rhombohedral MgSnPAs (space group #160) by MACE-MPA-0 (machine-learned potential) → K$_0$ 47 GPa
tetragonal Ba$_4$LiZn$_3$Ge$_4$ (space group #121) by PET-OMat-S (machine-learned potential) → K$_0$ 30 GPa